Within r²SCAN, a film of LaPt₅ on 4H-SiC(0001̄) is found to have an interface energy of 0.20 J/m².
Within r²SCAN, ScRu on 6H-SiC(0001) is found to have an interface energy of 1.05 J/m².
a film of ZrRu on AlGaN₂(0001̄) was studied in r²SCAN, where its interface energy equals 0.72 J/m².
a film of lanthanum monosilicide on silicon(110), with B segregated at the interface was studied in r²SCAN, where its interface energy equals 0.54 J/m².
Within r²SCAN, a film of lutetium on zinc sulfide (001) is found to have an interface energy of -3.82 J/m².
a film of cobalt monosilicide on silicon(100), with P segregated at the interface was studied in r²SCAN, where its interface energy equals 1.34 J/m².
a film of yttrium monotelluride on AlGaN₂(0001̄) was studied in r²SCAN, where its interface energy equals 0.24 J/m².
Mo3Si on CdTe(001) was studied in r²SCAN, where its interface energy equals 1.36 J/m².